Computed values

- bare α-Al₂O₃ (0001) substrate, surface Al atom (bonded to 3 O, and to N of the adsorbate; 0.5 Å above the adsorbate-free surface's top heavy atom) beside the adsorbed product of the step Hf(NEtMe)4 → Hf(NEtMe)3* + NEtMe*, surface concentration Γ = 0.73 nm⁻²: PBEsol ΔSCF on r²SCAN+rVV10 geometries (remark: its lab check passed, but had no case like this; the product may have lower forms) core-level Al 2p3/2 binding-energy shift (relative to the substrate's own line) -1.45 eV